DFT results

Calculations on orthorhombic CdSnHg2Se4 (Pmn2_1) with HSE06 yield a V/N of 31.3 Å³/atom.
With mBEEF, we obtain for La2Ni2Ga (P4/mbm) a N(E) within ~0.2 eV of EF of 0.668 states/eV per atom.